At the ωB97M-V/SMD//B3LYP-D4 level, the first transition state in the aqueous cleavage of the Al-O bond of Al(OH)2(H2O)-OSi(OH)3 (a cluster model of a silicate of Al) by Cl⁻ (3 further explicit waters, etchant at 1 mol/L, a path on which the metal first binds the new group; at this point: Al-Cl forms and H transfer) shows a WBI of the Al–O bond to the leaving group of 0.38, an IAO atomic charge at the Al centre of 1.38 e, an IAO-derived partial atomic charge on the O being displaced of -0.97 e and a forming-bond Al–Cl Wiberg index of 0.42.
According to ωB97M-V/SMD//B3LYP-D4, the first transition state in the aqueous cleavage of the Al-O bond of Al(OH)2(H2O)-OSi(OH)3 (a cluster model of a silicate of Al) by NH3 (3 further explicit waters, etchant at 1 mol/L, a path on which the metal first binds the new group; at this point: Al-N forms) has a WBI of the Al–O bond to the leaving group of 0.56, an IAO atomic charge at the Al centre of 1.51 e, an IAO-derived partial atomic charge on the O being displaced of -1.07 e and a forming-bond Al–N Wiberg index of 0.10.
At the ωB97M-V/SMD//B3LYP-D4 level, the first transition state for cleavage of the Al–O bond in the Al2O3 cluster model Al(OH)F(H2O)-OAl(OH)2(H2O) by HF2⁻ in aqueous solution (3 further explicit waters, etchant at 1 mol/L, a path on which the metal first binds the new group; at this point: Al-F forms and H transfer) shows a WBI of the Al–O bond to the leaving group of 0.41, an IAO atomic charge at the Al centre of 1.50 e, an IAO-derived partial atomic charge on the O being displaced of -0.90 e and a forming-bond Al–F Wiberg index of 0.12.
At the ωB97M-V/SMD//B3LYP-D4 level, the third transition state in the aqueous cleavage of the Al-O bond of Al(OH)F(H2O)-OAl(OH)2(H2O) (a cluster model of Al2O3) by H2O2 (keeping its O-O bond) (3 further explicit waters, etchant at 1 mol/L, a path on which the metal first binds the new group; at this point: Al-O breaks) shows a WBI of the Al–O bond to the leaving group of 0.08, an IAO atomic charge at the Al centre of 1.52 e and an IAO-derived partial atomic charge on the O being displaced of -0.91 e.
At the ωB97M-V/SMD//B3LYP-D4 level, the first transition state in the aqueous cleavage of the Al-O bond of Al(OH)2(H2O)-OSi(OH)3 (a cluster model of a silicate of Al) by HO2⁻ (keeping its O-O bond) (3 further explicit waters, etchant at 1 mol/L, a path on which the metal first binds the new group; at this point: Al-O forms and 2 H transfers) shows a WBI of the Al–O bond to the leaving group of 0.52, an IAO atomic charge at the Al centre of 1.47 e, an IAO-derived partial atomic charge on the O being displaced of -1.06 e and a forming-bond Al–O Wiberg index of 0.26.
At the ωB97M-V/SMD//B3LYP-D4 level, the first transition state in the aqueous cleavage of the Al-O bond of Al(OH)2(H2O)-OSi(OH)3 (a cluster model of a silicate of Al) by H3PO4 (3 further explicit waters, etchant at 1 mol/L, a path on which the metal first binds the new group; at this point: Al-O forms) shows a WBI of the Al–O bond to the leaving group of 0.59, an IAO atomic charge at the Al centre of 1.56 e, an IAO-derived partial atomic charge on the O being displaced of -1.07 e and a forming-bond Al–O Wiberg index of 0.11.
According to ωB97M-V/SMD//B3LYP-D4, the first intermediate in the aqueous cleavage of the Al-O bond of AlF2(H2O)-OAl(OH)2(H2O) (a cluster model of Al2O3) by HF2⁻ (3 further explicit waters, etchant at 1 mol/L, a path on which the metal first binds the new group; at this point: with the bond whole and a new group other than water on the metal) has a WBI of the Al–O bond to the leaving group of 0.34, an IAO atomic charge at the Al centre of 1.51 e and an IAO-derived partial atomic charge on the O being displaced of -0.89 e.
At the ωB97M-V/SMD//B3LYP-D4 level, the second TS in the aqueous Al-O bond-breaking reaction between NH3 and the Al(OH)2(H2O)-OAl(OH)2(H2O) cluster model of Al2O3 (3 further explicit waters, etchant at 1 mol/L, a path on which the metal first binds the new group; at this point: Al-O breaks) shows a WBI of the Al–O bond to the leaving group of 0.12, an IAO atomic charge at the Al centre of 1.51 e and an IAO-derived partial atomic charge on the O being displaced of -0.95 e.
At the ωB97M-V/SMD//B3LYP-D4 level, the first intermediate in Al–O bond rupture by aqueous HF2⁻ attack on an Al(OH)F(H2O)–OAl(OH)2(H2O) cluster representing Al2O3 (3 further explicit waters, etchant at 1 mol/L, a path on which the metal first binds the new group; at this point: with the bond whole and a new group other than water on the metal) shows a WBI of the Al–O bond to the leaving group of 0.37, an IAO atomic charge at the Al centre of 1.51 e and an IAO-derived partial atomic charge on the O being displaced of -0.91 e.
According to ωB97M-V/SMD//B3LYP-D4, the third transition state in the aqueous cleavage of the Al-O bond of Al(OH)2(H2O)-OSi(OH)3 (a cluster model of a silicate of Al) by HF (3 further explicit waters, etchant at 1 mol/L, a path on which the metal first binds the new group; at this point: Al-O breaks) has a WBI of the Al–O bond to the leaving group of 0.15, an IAO atomic charge at the Al centre of 1.56 e and an IAO-derived partial atomic charge on the O being displaced of -0.90 e.
At the ωB97M-V/SMD//B3LYP-D4 level, the first intermediate in the aqueous cleavage of the Al-O bond of Al(OH)2(H2O)-OSi(OH)3 (a cluster model of a silicate of Al) by oxalic acid (3 further explicit waters, etchant at 1 mol/L, a path on which the metal first binds the new group; at this point: with the bond whole and a new group other than water on the metal) shows a WBI of the Al–O bond to the leaving group of 0.53, an IAO atomic charge at the Al centre of 1.46 e and an IAO-derived partial atomic charge on the O being displaced of -1.06 e.
At the ωB97M-V/SMD//B3LYP-D4 level, the fourth transition state in the aqueous cleavage of the Al-O bond of Al(OH)2(H2O)-OSi(OH)3 (a cluster model of a silicate of Al) by two HF (3 further explicit waters, etchant at 1 mol/L, its parts already together, a path on which the metal first binds the new group; at this point: Al-O breaks) shows a WBI of the Al–O bond to the leaving group of 0.13, an IAO atomic charge at the Al centre of 1.53 e and an IAO-derived partial atomic charge on the O being displaced of -0.88 e.
According to ωB97M-V/SMD//B3LYP-D4, the second intermediate in the aqueous cleavage of the Al-O bond of Al(OH)2(H2O)-OAl(OH)2(H2O) (a cluster model of Al2O3) by oxalic acid (3 further explicit waters, etchant at 1 mol/L, a path on which the metal first binds the new group; at this point: with the bond whole and a new group other than water on the metal) has a WBI of the Al–O bond to the leaving group of 0.41, an IAO atomic charge at the Al centre of 1.47 e and an IAO-derived partial atomic charge on the O being displaced of -0.91 e.
At the ωB97M-V/SMD//B3LYP-D4 level, the transition state in the aqueous cleavage of the Al-O bond of AlF2(H2O)-OAl(OH)2(H2O) (a cluster model of Al2O3) by acid hydrolysis with H3O⁺ (3 further explicit waters, etchant at 1 mol/L, hydrolysis; at this point: Al-O breaks) shows a WBI of the Al–O bond to the leaving group of 0.09, an IAO atomic charge at the Al centre of 1.58 e and an IAO-derived partial atomic charge on the O being displaced of -0.90 e.
According to ωB97M-V/SMD//B3LYP-D4, the first intermediate in the aqueous cleavage of the Al-O bond of Al(OH)2(H2O)-OSi(OH)3 (a cluster model of a silicate of Al) by HO2⁻ (keeping its O-O bond) (3 further explicit waters, etchant at 1 mol/L, a path on which the metal first binds the new group; at this point: with the bond whole and a new group other than water on the metal) has a WBI of the Al–O bond to the leaving group of 0.57, an IAO atomic charge at the Al centre of 1.51 e and an IAO-derived partial atomic charge on the O being displaced of -1.07 e.
At the ωB97M-V/SMD//B3LYP-D4 level, the third transition state in the aqueous cleavage of the Al-O bond of Al(OH)2(H2O)-OSi(OH)3 (a cluster model of a silicate of Al) by F⁻ (3 further explicit waters, etchant at 1 mol/L, a path on which the metal first binds the new group; at this point: Al-O breaks) shows a WBI of the Al–O bond to the leaving group of 0.14, an IAO atomic charge at the Al centre of 1.51 e and an IAO-derived partial atomic charge on the O being displaced of -0.89 e.
According to ωB97M-V/SMD//B3LYP-D4, the first transition state in the aqueous cleavage of the Al-O bond of [Al(OH)3-OSi(OH)3]⁻ (a cluster model of a silicate of Al) by F⁻ (3 further explicit waters, etchant at 1 mol/L, a path on which the metal first binds the new group; at this point: Al-F forms) (remark: continuum solvation is poor at so high a charge) has a WBI of the Al–O bond to the leaving group of 0.54, an IAO atomic charge at the Al centre of 1.45 e, an IAO-derived partial atomic charge on the O being displaced of -1.08 e and a forming-bond Al–F Wiberg index of 0.19.
At the ωB97M-V/SMD//B3LYP-D4 level, the second transition state in the aqueous cleavage of the Al-O bond of Al(OH)2(H2O)-OSi(OH)3 (a cluster model of a silicate of Al) by HCl (3 further explicit waters, etchant at 1 mol/L, its parts already together, a path on which the metal first binds the new group; at this point: H transfer) shows a WBI of the Al–O bond to the leaving group of 0.37, an IAO atomic charge at the Al centre of 1.38 e and an IAO-derived partial atomic charge on the O being displaced of -0.96 e.
At the ωB97M-V/SMD//B3LYP-D4 level, the second transition state in the aqueous cleavage of the Al-O bond of Al(OH)2(H2O)-OSi(OH)3 (a cluster model of a silicate of Al) by HF2⁻ (3 further explicit waters, etchant at 1 mol/L, a path on which the metal first binds the new group; at this point: Al-F forms) shows a WBI of the Al–O bond to the leaving group of 0.55, an IAO atomic charge at the Al centre of 1.54 e, an IAO-derived partial atomic charge on the O being displaced of -1.06 e and a forming-bond Al–F Wiberg index of 0.14.
At the ωB97M-V/SMD//B3LYP-D4 level, the first intermediate in the aqueous cleavage of the Al-O bond of AlF2(H2O)-OAl(OH)2(H2O) (a cluster model of Al2O3) by H2O2 (keeping its O-O bond) (3 further explicit waters, etchant at 1 mol/L, a path on which the metal first binds the new group; at this point: with the bond whole and a new group other than water on the metal) shows a WBI of the Al–O bond to the leaving group of 0.38, an IAO atomic charge at the Al centre of 1.51 e and an IAO-derived partial atomic charge on the O being displaced of -0.89 e.